First-principles data

Calculations on Sn on In's site in CuMgInTe3 in Cm with r2SCAN+rVV10 with HSE06 band edges yield a trap level Et − Ev (+/0) of 0.84 eV, a trap depth Ec − Et (+/0) of 0.58 eV, a trap level Et − Ev (0/-) of 1.09 eV and a trap depth Ec − Et (0/-) of 0.33 eV.

With r2SCAN with HSE06 band edges, we obtain for an Al_{Zn} center in wurtsalt ZnZrN2 (in equilibrium with the phases into which the crystal would decompose) a formation energy (EF = Eg/2) of 0.58 eV.

With HSE06, we obtain for a N_{O} center in orthorhombic perovskite SZO in Pnma, No. 62 (site 8d at 0.21 0.54 0.71) (remark: further charges may be stable) a free-to-bound emission linewidth at room temperature (electron capture in charge state 0) of 0.68 eV.

With r2SCAN, we obtain for interstitial zinc (Zn_{i}) diffusion in β-silicon nitride (charge state 0) a barrier to migration in the [0 0 1] direction of 0.03 eV.